Calculated properties

According to DD-PBE0 on HSE06 geometries, a Tc atom occupying a Zn lattice site in zincite (OZn) (charge +3, spin 1, about C3v symmetry, nucleus: Zn with 4 O at 1.95 to 2.09 Å, 3.45 Å from the atom with the most spin, mean of 3 alike) has a ⁶⁷Zn quadrupolar coupling constant C_Q of 17.0 MHz and an atomic spin population (Voronoi partitioning) of 0.006 electrons.